| Formula | Space group | Method | Remark | Mixing energy relative to AlN and InN in the P63mc structure [meV/atom] |
|---|---|---|---|---|
| trigonal ordered Al₀.₇₅In₀.₂₅N | P3m1, no. 156 | MACE-MPA-0 (machine-learned potential) | doubtful: the cell and its end members may not have kept one structure | 73.80 |
| orthorhombic ordered Al₀.₅In₀.₅N | Pmc2₁, no. 26 | PET-OMat-S (machine-learned potential) | - | 41.90 |